According to rVV10, a Sn atom occupying a Ge lattice site (site 1 of 2) in rhombohedral Ge3Te4 (R-3m) (1/12 substitution) (remark: doubtful) has a ΔE_sub of -0.42 eV.
According to r2SCAN, a neutral Ge vacancy defect (site 2 of 3) in tetragonal La2Pt3AgGe4 (P-4m2) (supercell of 30 atoms) has a mean density of states in a window of roughly ±0.4 eV centred on EF of 0.461 states/eV per atom.
At the optB88-vdW level, the (110) facet of monoclinic Y8C4Bi (C2/m) (10.4 Å thick layer) (remark: doubtful: it includes the strain energy of another functional's geometry) shows a surface formation energy of 1.41 J/m².
At the r2SCAN level, the (10-10) surface of YPo (Fm-3m) (3.8 Å film) shows a surface formation energy of 0.61 J/m².
At the rev-vdW-DF2 level, an atomically thin sheet of trigonal Ga2TeSe (P3m1) (1-layer) shows an enthalpy of formation of -0.37 eV atom⁻¹.
At the mBEEF level, the (11-20) facet of hexagonal SrHgPb (P63mc) (10.0 Å thick layer) shows an ionization energy of 3.55 eV.
According to LDA (VWN), tetragonal In2SbP (P-4m2) (remark: doubtful: it includes the strain energy of another functional's geometry) has a formation energy referenced to the F-43m phases of InP and InSb of 48.27 meV/atom.
According to r2SCAN+D3(BJ)-ATM, a neutral Sb vacancy defect in monoclinic Y4SbBi3 (P2/c) (supercell of 32 atoms) (remark: doubtful: the average over energy may be far from the value at the Fermi level itself, and can even change the other way) has a mean density of states in a window of roughly ±0.4 eV centred on EF of 0.203 states/eV per atom.